Calculated properties

ScIr4B4 (space group P42/nmc)
functional: r²SCAN
average volume per atom: 11.6 Å^3/atom

C₁₅H₅BBr₂Cl₄F₂N₂O (space group P1̄, triclinic)
functional: r2SCAN+rVV10
average volume per atom: 13.8 Å^3/atom

copper gold germanide Cu₄Au₅Ge (space group P4/mmm, tetragonal)
functional: r²SCAN
average volume per atom: 15.3 Å^3/atom

H2PoCl6 (space group C2/c)
functional: r2SCAN+rVV10
average volume per atom: 24.5 Å^3/atom

CdSbCl (space group Ima2, orthorhombic)
functional: r2SCAN+rVV10
average volume per atom: 28.5 Å^3/atom

Fe₃NiPt₁₂ intermetallic (space group P4/mmm, tetragonal)
functional: r²SCAN
average volume per atom: 14.6 Å^3/atom

Fe₅Rh₂Pt₅ intermetallic (space group C2/m, monoclinic)
functional: r²SCAN
average volume per atom: 14.0 Å^3/atom

La₂Ag₄Zn₅ intermetallic (space group Fmmm, orthorhombic)
functional: r²SCAN
average volume per atom: 20.3 Å^3/atom

potassium neptunium hafnium selenide K₂Np₂HfSe₆ (space group C2/m, monoclinic)
functional: r2SCAN+rVV10
average volume per atom: 30.8 Å^3/atom

copper manganese neptunium oxide CuMnNp₂O₈ (space group P1̄, triclinic)
functional: r2SCAN+U
average volume per atom: 12.4 Å^3/atom

HfCuGe (space group Pnma)
functional: r²SCAN
average volume per atom: 15.7 Å^3/atom

La₁₂InSn₃ intermetallic (space group P4/mmm, tetragonal)
functional: r²SCAN
average volume per atom: 32.4 Å^3/atom

vanadium chromium boride VCrB₂ (space group Amm2, orthorhombic)
functional: r²SCAN
average volume per atom: 8.6 Å^3/atom

lanthanum aluminum fluoride LaAlF₆ (space group R3̄m, rhombohedral)
functional: r²SCAN
average volume per atom: 11.5 Å^3/atom

elpasolite Cs₂NaGdBr₆
functional: r2SCAN+rVV10
average volume per atom: 35.7 Å^3/atom

K₆TeBr₄ (space group Cmcm, orthorhombic)
functional: r2SCAN+rVV10
average volume per atom: 37.5 Å^3/atom